DFT results

Compound; Case; Method; Remark; Result
bare (100) face of TiN; "surface Ti atom (bonded to 5 N, and to F of the adsorbate; level with the adsorbate-free surface's top heavy atom; one of 4 alike) beside intact adsorbed TiF4, coverage = 0.86/nm2"; PBEsol ΔSCF on r2SCAN+rVV10 geometries; "its lab check passed, but had no case like this; its calibration, in a metal, may not carry over"; Ti 2p3/2 core-level binding energy relative to EF (calibrated against one experimental peak) 454.92 eV
clean anatase TiO2(101); "surface Ti atom (bonded to 5 O, and to N of the adsorbate; 0.7 Å below the adsorbate-free surface's top heavy atom) beside intact adsorbed N2H4, coverage = 0.86/nm2"; HSE06 ΔSCF on r2SCAN+rVV10 geometries; "its calibration, in a metal, may not carry over; less sure, as electrons probably drifted into a level that the hole pulls down; less sure for a transition metal in a compound"; Ti 2p3/2 binding energy (referenced to the vacuum level of the adsorbate-free surface, calibrated to one measured line) 463.53 eV
TiN(001)/monoclinic HfO2(010)/TiN(001) capacitor; "Ti atom (bonded to 5 N at 2.06 to 2.12 Å; 2.2 Å from the defect's centre; 2.1 Å into the electrode from the electrode's outer plane) at an N vacancy (4.2 Å into the electrode from the electrode's outer plane) in a stack"; LAK ΔSCF on r2SCAN geometries; "atoms' shifts narrowly missed their lab check; one small model of the interface; the stack has a lower, rebuilt form"; "Fermi-level-referenced Ti 2p3/2 binding energy (calibrated with one measured line) 454.60 eV; Ti 2p core-level shift relative to the mean binding energy inside the defect-free electrode -0.37 eV"
TiN(001)/monoclinic ZrO2(010)/TiN(001) capacitor with excess oxygen (5.5 atoms/nm²); "Ti atom (bonded to 5 N at 1.98 to 2.47 Å, 1 O at 2.02 Å and 1 F at 2.05 Å; bonded to the added F; 0.3 Å outside the electrode's outer plane) at interstitial F (2.1 Å into the monoclinic ZrO2(010) from the electrode's outer plane) in a stack"; LAK ΔSCF on r2SCAN geometries; "atoms' shifts narrowly missed their lab check; one small model of the interface; includes a wider rearrangement of the stack"; "Fermi-level-referenced Ti 2p3/2 binding energy (calibrated with one measured line) 456.15 eV; Ti 2p core-level shift relative to the mean binding energy inside the defect-free electrode 1.23 eV"
orthorhombic Hf0.5Zr0.5O2 between TiN(111) electrodes; "Ti atom (bonded to 3 N at 2.09 to 2.13 Å and 2 O at 2.11 to 2.27 Å; bonded to the added O; in the electrode's outer plane that the polarization points towards) at interstitial O (1.4 Å outside the electrode's outer plane that the polarization points towards) in a stack"; PBEsol ΔSCF on r2SCAN geometries; "atoms' shifts narrowly missed their lab check; one small model of the interface; the stack's own moments are left out"; "Fermi-level-referenced Ti 2p3/2 binding energy (calibrated with one measured line) 455.18 eV; Ti 2p core-level shift relative to the mean binding energy inside the defect-free electrode -0.38 eV; Ti 2p initial-state shift with respect to the average binding energy in the electrode interior of the defect-free stack -0.38 eV; screening term of ΔBE(Ti 2p) vs. avg. BE inside the electrode without the defect 0.00 eV"
bare Ti(0001) slab; "surface Ti atom (bonded to H and 9 Ti; 0.1 Å below the adsorbate-free surface's top heavy atom) beside reacted iPrOH (split into C3H7O (on Ti) and H (on Ti)), coverage = 0.84/nm2"; RPBE ΔSCF on r2SCAN+rVV10 geometries; "its lab check passed, but had no case like this; other products may be lower"; "Ti 2p3/2 core-level binding energy relative to EF (calibrated against one experimental peak) 453.63 eV; Ti 2p3/2 core-level shift with respect to the substrate line -0.11 eV"
Ti3AlC(001)/monoclinic HfO2(001)/Ti3AlC(001); "Ti atom (bonded to 2 C at 2.19 to 2.21 Å, 3 Al at 2.64 to 2.93 Å and 1 Hf at 3.23 Å; bonded to the added C; in the electrode's outer plane) at C on O's site (1.5 Å outside the electrode's outer plane) in a stack"; PBEsol ΔSCF on r2SCAN geometries; "atoms' shifts narrowly missed their lab check; one small model of the interface; atoms move off their sites; the stack's own moments are left out"; "Fermi-level-referenced Ti 2p3/2 binding energy (calibrated with one measured line) 454.78 eV; Ti 2p core-level shift relative to the mean binding energy inside the defect-free electrode 0.19 eV; Ti 2p initial-state shift with respect to the average binding energy in the electrode interior of the defect-free stack 0.23 eV; screening term of ΔBE(Ti 2p) vs. avg. BE inside the electrode without the defect -0.04 eV"